Computed values

| Formula | Symmetry | Case | Theory | Result |
|---|---|---|---|---|
| hexagonal V2WTaS8 | P-6m2 | neutral point defect v_S (site 4 of 4), 36-atom cell | HSE06+D3(BJ) | DOS within ~0.4 eV of EF 0.193 states/eV per atom; spin polarisation near the Fermi level 16.14 %; net spin magnetic moment per cell 6.117 μB; highest spin moment of any atom 1.173 μB |
| cubic InNiRuZr | F-43m | - | MACE-MPA-0 (machine-learned potential) | aggregate compressional wave velocity VP 4.671 km s⁻¹; transverse elastic wave velocity in the polycrystal 2.067 km s⁻¹; Debye temperature derived from elastic moduli 272.2 K |
| orthorhombic CrInCuS4 | Imma | - | r2SCAN+rVV10 | DOS within ~0.4 eV of EF 0.512 states/eV per atom; spin polarisation near the Fermi level 46.19 %; highest spin moment of any atom 2.806 μB |
| hexagonal In3PdRh2Mg3 | P-62m | point defect Ag_Rh, 1 in 6 | AM05 | DOS within ~0.4 eV of EF 0.439 states/eV per atom |